First-principles data

- Cu$_{2}$PtFe(100) surface (space group I$\bar{4}$m2, #119), 7.4 Å film: HSE03 (remark: doubtful: it includes the strain energy of another functional's geometry) surface energy 1.64 J/m2
- HfPt3S8 (space group C2/m), sheet, 1 layer: r²SCAN mean electron effective mass 0.32 m_e
- In2GaPSb2 (space group I-4m2), (100) surface, 6.6 Å film: mBEEF ionization energy 4.90 eV
- Al$_{2}$CuAg$_{2}$ (space group R3m, #160), neutral Cu monovacancy, 35-atom cell, from the pure elements: HSE06 (remark: doubtful: it includes the strain energy of another functional's geometry) formation energy 0.84 eV
- Cu$_{2}$Pt$_{7}$Ca$_{3}$ (space group C2/m, #12), neutral Cu-on-Pt antisite defect (6-fold site), 36-atom cell: HSE06 density of states within about 0.4 eV of the Fermi level 0.359 states/eV per atom
- GaNiRu$_{2}$Sc$_{4}$ (space group R$\bar{3}$m, #166), substitutional Al on the Ga site, 1 in 4: r²SCAN+SOC density of states within about 0.4 eV of the Fermi level 0.495 states/eV per atom
- TaPt2Ni (space group Pmmn), (100) surface, 4.4 Å film: r²SCAN density of states within about 0.2 eV of the Fermi level 0.901 states/eV per atom
- Cd2SnSiP4 (space group I-4), (100) surface, 8.6 Å film: SevenNet-l3i5 (machine-learned potential) surface energy 0.67 J/m2
- CuTi$_{5}$Sb$_{2}$ (space group C2/c, #15): r²SCAN density of states within about 0.4 eV of the Fermi level 1.064 states/eV per atom
- CuNi$_{2}$Ge$_{4}$(0001) surface (space group R$\bar{3}$m, #166), 16.2 Å film: BEEF-vdW work function 4.56 eV
- SnNi$_{6}$Pt (space group P$\bar{6}$m2, #187), neutral Ni monovacancy (site 1 of 2), 24-atom cell: PBEsol density of states within about 0.4 eV of the Fermi level 1.432 states/eV per atom, spin polarisation near the Fermi level -23.01 %, net spin moment of the cell 5.089 μB, largest spin moment on one atom 0.333 μB
- NiMgP (space group P4/nmm, #129), substitutional Ca on the Mg site, 1 in 16: HSE06 density of states within about 0.4 eV of the Fermi level 0.355 states/eV per atom
- Rh$_{2}$Mg (space group Fd$\bar{3}$m, #227): MACE-MPA-0 (machine-learned potential) formation energy -0.24 eV/atom
- PdCaP (space group Pmc2$_{1}$, #26): r²SCAN+SOC formation energy -1.13 eV/atom
- PbN₃Br (space group #62): PBEsol (remark: without LO-TO splitting) highest zone-center phonon frequency 2170 cm-1
- La6SbAs2Br6 (space group P-31m): optB88-vdW density of states within about 0.4 eV of the Fermi level 0.391 states/eV per atom
- CdRbSbCl$_{6}$ (space group P312, #149): r²SCAN calculated band gap 3.81 eV
- CdGa4Bi4S (space group Cm), neutral Bi vacancy (site 4 of 4), 30-atom cell, from the pure elements: PET-OMat-S (machine-learned potential) formation energy 1.69 eV
- CaHOF(100) surface (space group Pmn2$_{1}$, #31), 10.6 Å film: HSE06 calculated band gap 5.79 eV
- Rh$_{3}$MgB (space group C2, #5), substitutional Cd on the Mg site, 1 in 6: r²SCAN+SOC (remark: doubtful: it includes the strain energy of another functional's geometry) substitution energy 0.92 eV
- A15 PtMo$_{3}$, substitutional Ga on the Pt site, 1 in 8: r²SCAN+SOC substitution energy -0.34 eV
- tetragonal TiMg$_{2}$O$_{4}$: vdW-DF-cx calculated widest gap near the Fermi level 3.615 eV, calculated gap between filled and empty levels 3.615 eV
- Sn$_{3}$Cu$_{8}$ (space group C2/m, #12): PET-OMat-S (machine-learned potential) volume 14.9 Å³/atom
- InIr$_{8}$La$_{3}$ (space group R3m, #160): vdW-DF density of states within about 0.4 eV of the Fermi level 0.952 states/eV per atom